First-principles data

compound; space group; method; remark; energy of mixing from SrMgSi and SrMgGe in the Pnma structure [meV/atom]
Sr₄Mg₄SiGe₃; Pm, monoclinic; revM06; doubtful: it includes the strain energy of another functional's geometry; 0.103